MACE-MPA-0 (machine-learned potential) predicts that ZnNi6Hf (P-6m2, hexagonal) has a bulk modulus of 167 GPa.
MACE-MPA-0 (machine-learned potential) gives FeVTa (P4/nbm, tetragonal) a bulk modulus of 165 GPa.
PET-OMat-S (machine-learned potential) gives Sc2Y3 (R-3m, rhombohedral) a bulk modulus of 39 GPa.
DFT-PBEsol predicts that ZnHf5 (P4/mmm, tetragonal) has a bulk modulus of 111 GPa.
hybrid DFT (HSE06) gives Al4GaInP2Sb4 (Cm, monoclinic) a bulk modulus of 62 GPa.
PET-OMat-S (machine-learned potential) gives FeCo3Ga2 (P4/mmm) a bulk modulus of 174 GPa.
PET-OMAD-S+D3(BJ) (machine-learned potential) predicts that InAl4PAs4 (Cm) has a bulk modulus of 72 GPa.
EAM (force field) predicts that FeCoPt3Ni4 (Cm) has a bulk modulus of 199 GPa.
DFT-PBEsol predicts that Sn2Pb2SeTe3 (R3m, rhombohedral) has a bulk modulus of 48 GPa.
DFT-PBEsol predicts that La2Ni3Si2 (C2/m) has a bulk modulus of 106 GPa.
SevenNet-0 (machine-learned potential) predicts that AgPdSc (Cmcm, orthorhombic) has a bulk modulus of 109 GPa.
DFT-PBEsol predicts that Ti4Au4Al3Tl (P-43m) has a bulk modulus of 126 GPa.